With r²SCAN, we obtain for La3NiPd2 (P21/m, #11) a Vzz at the Ni nucleus of 2.60 ×10²¹ V/m², a Ni-site field-gradient asymmetry parameter of 0.02, a Ni quadrupolar coupling magnitude of 10.2 MHz and a highest zero-field quadrupole resonance frequency of the Ni nuclei of 5.10 MHz.
With r2SCAN+U+rVV10 shifted to the HSE06 gap, we obtain for RbCuFe2Br8 (C2/m, #12) a principal refractive index at 589 nm (axis inclined 33° to c) of 2.19, an index of refraction for b-polarized light (589 nm) of 3.36 and an index of refraction at 43° to the a-axis for a wavelength of 589 nm of 3.03.
Calculations on Cs4KMg3F12 (Im-3m, #229) with r²SCAN yield an avg. Bader vol. (Cs) of 30.3 Å³, an avg. Bader vol. (K) of 16.4 Å³, an avg. Bader vol. (Mg) of 4.9 Å³ and an avg. Bader vol. (F) of 15.0 Å³.
Calculations on LaCuSi3 (I4mm) with r²SCAN yield an average Bader charge of La of 1.52 e, an average Bader charge of Cu of -0.44 e and an average Bader charge of Si of -0.36 e.
Calculations on Ba4SnBi4 (P42/nmc, #137) with HSE yield a calculated minimum direct band gap of 0.11 eV and a calculated electronic band gap Eg with SOC included of 0.00 eV.
With r²SCAN, we obtain for Mg5Au3Sn (P63/mcm) an ε″ (interband, 0.5 eV) of 188, an ε″ (interband, 0.75 eV) of 103, an ε″ (interband, 1 eV) of 59, an ε″ (interband, 1.25 eV) of 38, an ε″ (interband, 1.5 eV) of 31 and an ε″ (interband, 2 eV) of 14.
Calculations on La4YSn3 (I4/mcm, #140) with r²SCAN yield a m(La) of 0.12 μB and a m(Y) of 0.33 μB.
Calculations on Ba10N5ICl4 (R-3m, #166) with r2SCAN+rVV10 yield a hole effective mass in the ab plane of 2.0 m0 and a hole mass parallel to the c-axis of 4.9 m0.
Calculations on Zr3Cu2Si4 (C2/m, #12) with r²SCAN yield an ε″ (interband, 3 eV) of 16 and an ε″ (interband, 5 eV) of 12.
With r²SCAN, we obtain for Zr2AgAl (Pmmm, #47) a calculated energy gap of 0.0 eV.
Calculations on Ba4BiSbO (I4mm) with r2SCAN+rVV10 shifted to the HSE06 gap yield a calculated excess of the optical onset over the energy gap of 0.03 eV, a direct-transition absorption onset at α = 10 × 10⁴ cm⁻¹ of 2.03 eV, a direct contribution to the absorption coefficient at 589 nm of 12 per μm and an ideal solar conversion efficiency of a 0.5 micron thick PV cell without phonon-assisted absorption of 31.8 %.
Calculations on Hg7P4Br6 (P21/c, #14) with r2SCAN+rVV10 yield a number of 5d electrons per mercury atom in filled states of 9.9, a Hg 5d-band center vs. VBM (occupied states) of -6.12 eV, a number of 3p electrons per phosphorus atom in filled states of 3.8, a number of 4p electrons per bromine atom in filled states of 5.7 and a Br 4p-band center vs. VBM (occupied states) of -1.49 eV.